Simulation summary

Zr$_{3}$W$_{3}$Al$_{2}$C$_{4}$ (space group No. 164)
functional: PET-OMat-S (machine-learned potential)
Voigt–Reuss–Hill shear modulus: 109.0 GPa
Hill-averaged Young's modulus: 272.1 GPa
elastic stiffness c11: 306.7 GPa
elastic stiffness c12: 102.0 GPa
elastic stiffness c13: 126.8 GPa
elastic stiffness c33: 297.5 GPa

TaSi$_{4}$C$_{5}$ (space group No. 160)
functional: PET-OMat-S (machine-learned potential)
Voigt–Reuss–Hill shear modulus: 118.4 GPa
Hill-averaged Young's modulus: 297.1 GPa
elastic stiffness c11: 412.5 GPa
elastic stiffness c12: 104.2 GPa
elastic stiffness c13: 78.61 GPa
elastic stiffness c33: 466.1 GPa

InAl$_{2}$Sb$_{2}$As (space group No. 44)
functional: PET-OMAD-S (machine-learned potential)
Voigt–Reuss–Hill shear modulus: 26.51 GPa
Hill-averaged Young's modulus: 67.82 GPa

Li$_{2}$GaAlGe$_{2}$ (space group No. 216)
functional: PET-OMat-S (machine-learned potential)
Voigt–Reuss–Hill shear modulus: 47.56 GPa
Hill-averaged Young's modulus: 113.1 GPa
maximum phonon frequency at Γ (simulation cell): 368.9 1/cm
configurational energy (R3m ordering taken as zero): 0.021 meV atom⁻¹
Poisson's ratio from the Hill-averaged bulk and shear moduli: 0.189
v$_{L}$ (polycrystal): 5.654 km/s

ordered Ge$_{0.9}$Si$_{0.1}$ (space group No. 160)
functional: Tersoff (force field)
Voigt–Reuss–Hill shear modulus: 57.81 GPa
Hill-averaged Young's modulus: 139.0 GPa
elastic stiffness c11: 160.6 GPa
elastic stiffness c12: 40.03 GPa
elastic stiffness c13: 32.91 GPa
elastic stiffness c33: 167.3 GPa

α-WO$_{3}$ (space group No. 129)
functional: BLYP
Voigt–Reuss–Hill shear modulus: 81.13 GPa
Hill-averaged Young's modulus: 203.5 GPa
relative energy E$_{rel}$ (reference: P6/mmm structure): -40.27 meV atom⁻¹
Poisson's ratio from the Hill-averaged bulk and shear moduli: 0.254
v$_{L}$ (polycrystal): 6.121 km/s

VNbN$_{2}$ (space group No. 156)
functional: MACE-MPA-0 (machine-learned potential)
remark: doubtful: it relaxed to a cell whose proportions differ from the given one's by over 8%
Voigt–Reuss–Hill shear modulus: 36.62 GPa
Hill-averaged Young's modulus: 102.8 GPa
elastic stiffness c11: 243.7 GPa
elastic stiffness c12: 179.1 GPa
elastic stiffness c13: 139.9 GPa
elastic stiffness c33: 210.0 GPa

Fe$_{3}$TeO$_{6}$ (space group No. 148)
functional: CHGNet 0.3.0 (machine-learned potential)
remark: not the ground state; doubtful: it relaxed to a cell whose proportions differ from the given one's by over 8%
Voigt–Reuss–Hill shear modulus: 25.53 GPa
Hill-averaged Young's modulus: 70.96 GPa
elastic stiffness c11: 145.4 GPa
elastic stiffness c12: 88.57 GPa
elastic stiffness c13: 90.55 GPa
elastic stiffness c33: 133.6 GPa